DFT results

Crystal & System & Method & Remark & Result \\
\hline
Σ17 symmetric tilt grain boundary with boundary plane (530) and tilt axis [001] in RhAl (CsCl structure) & - & r²SCAN & not checked against measurements & work of separation 2.92 J/m² \\
the Σ25 (710)[001] symmetric tilt grain boundary in diamond-cubic Si & - & HSE & not checked against measurements & work of separation 2.37 J/m² \\
Σ89 (850)[001] symmetric tilt grain boundary in fcc Cu & - & r²SCAN & not checked against measurements & work of separation 2.92 J/m² \\
interface between bcc Mo(110) and fcc Cu(111) containing 2.6 oxygen atoms per square nanometer & lower crystal first, 11:14 ratio of surface cells, max. strain 1.7%, 4° between close-packed directions of adjacent crystals & r²SCAN & this method missed its lab check; an idealized interface; the parted faces rebuild & work of separation (at the weakest cut) 2.79 J/m² \\
symmetric Σ11 (113)/[1-10] tilt boundary in FCC Au & - & r²SCAN & not checked against measurements & work of separation 2.00 J/m² \\
twin boundary on (50-54) in WC-type TaN & - & r²SCAN & not checked against measurements; a lower structure may exist; the cut leaves faces that lie above the crystal's plain ones & work of separation 4.20 J/m² \\
twin boundary on (211) in MnP-type NiSi & - & RPBE & not checked against measurements & work of separation 2.49 J/m² \\
Σ3 [1-10] asymmetric tilt grain boundary with boundary planes (552) and (112) in bcc Nb & - & GGA-PBEsol & not checked against measurements & work of separation 3.91 J/m² \\
(111)-oriented NiSi2–O–NiSi2 sandwich with Si-terminated CaF2-structure leads and 14.3 interlayer atoms per nm² & layers listed bottom to top, parallel close-packed rows, the two electrodes aligned & r²SCAN & this method missed its lab check; an idealized interface; the parted faces rebuild; a lower structure may exist & work of separation (at the weakest cut) 0.81 J/m² \\
(413)-twinned interface between two C11b MoSi2 crystals & - & RPBE & not checked against measurements & work of separation 2.53 J/m² \\
Σ51 (772)[1-10] symmetric tilt grain boundary in bcc Ta & - & GGA-PBEsol & not checked against measurements; may depend on the cell's size & work of separation 4.32 J/m² \\
bcc W grain boundary (Σ13, symmetric tilt, plane (320), rotation axis [001]) & - & GGA-PBEsol & not checked against measurements & work of separation 5.40 J/m² \\
coherent interface of C54 TiSi2(001) with O-terminated α-quartz SiO2(0001) & surface meshes matched 1:1, azimuthal rotation 0.1°, epitaxial strains in SiO2 of -2.9% and -3.4%, Miller indices for a < b < c & GGA-PBEsol & the same calculation in r2SCAN missed its lab check; an idealized interface; the partner is strained, as a thick film wouldn't be; the bare oxygen-rich face may have a lower form; its electronic or magnetic state is unsure & work of separation (each face keeping its interfacial atoms) 6.21 J/m² \\
D022 Al3Ti(112) / 7.3 F atoms per nm² / D022 Al3Ti(112) junction & listed bottom first, close-packed rows parallel across the junction, the two leads twinned & GGA-PBEsol & the same calculation in r2SCAN missed its lab check; an idealized interface; a lower structure may exist & work of separation (at the weakest cut) 1.49 J/m² \\
the Σ5 (210)[001] symmetric tilt grain boundary in β-Sn & - & RPBE & not checked against measurements & work of separation 0.50 J/m² \\
Σ11 (441)/(-2-25)[1-10] asymmetric tilt grain boundary in bcc Mo & - & RPBE & not checked against measurements & work of separation 3.70 J/m² \\
(-102) twin grain boundary in monoclinic ZrO2 & - & HSE & not checked against measurements; the cut leaves faces that lie above the crystal's plain ones & work of separation 2.29 J/m² \\
fcc Rh with a Σ19 (532)[-111] symmetric tilt grain boundary & - & r²SCAN & not checked against measurements & work of separation 3.96 J/m² \\
Σ75 (7-51)[11-2] symmetric tilt grain boundary in diamond-cubic C & - & r²SCAN & not checked against measurements & work of separation 8.46 J/m² \\
Σ33 (118) symmetric [1-10] tilt grain boundary in fcc aluminum & - & RPBE & not checked against measurements & work of separation 1.31 J/m² \\
the Σ3 (110)/(114)[1-10] asymmetric tilt grain boundary in CsCl-type RuAl & - & GGA-PBEsol & not checked against measurements & work of separation 3.91 J/m² \\
Σ3 (11-1)/(-1-15)[1-10] asymmetric tilt grain boundary in fcc Ir & - & RPBE & not checked against measurements & work of separation 3.37 J/m² \\
Σ25 (534)[11-2] symmetric tilt grain boundary in rock-salt TiN & - & r²SCAN & not checked against measurements & work of separation 3.37 J/m² \\
Σ77 (645)[11-2] symmetric tilt grain boundary in CsCl-type NiAl & - & r²SCAN & not checked against measurements; a lower structure may exist; the cut leaves faces that lie above the crystal's plain ones; may depend on the cell's size & work of separation 3.60 J/m² \\